Computed values

We ran r²SCANh on Cu16ZnGa15Se16S15At (space group P1, No. 1) and found that its calculated density is 5.17 g/cc and its signed distance to the hull of all other phases (positive above) is 20 meV/atom.

When GaRh12Sb11Se12 (space group P3, No. 143) is calculated with r²SCAN+rVV10, the calculated density is 8.40 g/cc, the signed distance to the hull of all other phases (positive above) is 41 meV/atom, the atomization energy per atom is 4.39 eV per atom and the DOS(E_F) is 0.16 per eV per atom.

When Ni2InSi2 (space group I4/mmm) is calculated with r²SCAN+rVV10, the calculated density is 6.58 g/cc, the signed distance to the hull of all other phases (positive above) is 251 meV/atom, the atomization energy per atom is 4.56 eV per atom and the DOS(E_F) is 0.45 per eV per atom.

When BaCd26OS26 (space group Fm-3m) is calculated with r²SCANh, the calculated density is 5.94 g/cc and the signed distance to the hull of all other phases (positive above) is 113 meV/atom.

We ran DFT-r2SCAN on Ti2Nb3S2 (space group I4/mmm, No. 139) and found that its calculated density is 6.03 g/cc, its signed distance to the hull of all other phases (positive above) is 66 meV/atom, its atomization energy per atom is 5.82 eV per atom and its DOS(E_F) is 0.62 per eV per atom.

When BiCu31O48 (space group R3, No. 146) is calculated with r²SCAN+U, the calculated density is 6.37 g/cc, the signed distance to the hull of all other phases (positive above) is 179 meV/atom and the DOS(E_F) is 0.17 per eV per atom.

When Y2ScTiGe2 (space group P42/mmc, No. 131) is calculated with DFT-r2SCAN, the calculated density is 5.16 g/cc, the signed distance to the hull of all other phases (positive above) is 13 meV/atom, the atomization energy per atom is 4.94 eV per atom and the DOS(E_F) is 0.60 per eV per atom.

We ran r²SCAN+rVV10 on AuGaS2 (space group Ibam, No. 72) and found that its calculated density is 6.40 g/cc, its signed distance to the hull of all other phases (positive above) is -8 meV/atom and its atomization energy per atom is 3.79 eV per atom.

We ran DFT-r2SCAN on Cu5Be10Co3Ga2O10 (space group P3m1, No. 156) and found that its calculated density is 5.59 g/cc, its signed distance to the hull of all other phases (positive above) is 121 meV/atom, its atomization energy per atom is 5.42 eV per atom and its DOS(E_F) is 0.22 per eV per atom.

We ran DFT-r2SCAN on Fe8AuAl (space group R3m, No. 160) and found that its calculated density is 8.88 g/cc, its signed distance to the hull of all other phases (positive above) is 39 meV/atom, its atomization energy per atom is 4.48 eV per atom and its DOS(E_F) is 0.49 per eV per atom.

We ran DFT-r2SCAN on Hf3ZnC2Bi (space group P2/m, No. 10) and found that its calculated density is 11.61 g/cc, its signed distance to the hull of all other phases (positive above) is 24 meV/atom, its atomization energy per atom is 6.16 eV per atom and its DOS(E_F) is 0.20 per eV per atom.

We ran r²SCAN+rVV10 on Ba2La5MgGa12 (space group R-3m) and found that its calculated density is 5.72 g/cc, its signed distance to the hull of all other phases (positive above) is 39 meV/atom, its atomization energy per atom is 3.87 eV per atom and its DOS(E_F) is 0.56 per eV per atom.